{"compound": "TlAs", "space_group": "Cmcm", "method": "r²SCAN", "Fermi-level density of states [per eV per atom]": 0.29}
{"compound": "Ti₂MoSn", "space_group": "Cmcm", "method": "r²SCAN", "Fermi-level density of states [per eV per atom]": 0.35}
{"compound": "CaCuSbF", "space_group": "P4/nmm", "method": "r2SCAN+rVV10", "Fermi-level density of states [per eV per atom]": 0.193}
{"compound": "RbYI₃", "space_group": "P6₃/m", "method": "r2SCAN+rVV10", "Fermi-level density of states [per eV per atom]": 0.442}